First-principles data

Task: estimate the HSE06 on r2SCAN geometries result for a Zn atom (bonded to 4 O; to 3 O without the defect; 2.08 Å from the defect) at an O vacancy (charge +2; the missing O was bonded to 1 In and 3 Zn; nearest metals Zn at 1.9 Å, Zn at 2.1 Å, In at 2.6 Å, Zn at 2.9 Å and Ga at 3.3 Å) in amorphous InGaZnO4 (cooled at 270 K/ps) (remark: such values missed their lab check; a learned potential made the glass; includes a lasting rearrangement of the glass).
Answer: QCC C_Q for Zn-67 28.9 MHz